r2SCAN predicts that Mg on In's site with added H near the interface of amorphous Al2O3 on amorphous In3GaZn2O8 (2.4 Å into the amorphous In3GaZn2O8 from interface 1) (remark: one site in one model; includes a wider rearrangement of the stack; not checked against measurements) has a H binding energy relative to interstitial H 5.3 Å into a-In3GaZn2O8, positive if bound, EF at the VBM of a-In3GaZn2O8 of -0.29 eV.